First-principles data

- monoclinic Nb2VAl3 (C2/m, #12): HSE06 polycrystalline shear wave velocity 3.424 km s⁻¹, Debye temperature (elastic) 455.3 K
- rhombohedral Al5PAsSb3 (R3m, #160): PBEsol volume per atom 26.0 Å^3/atom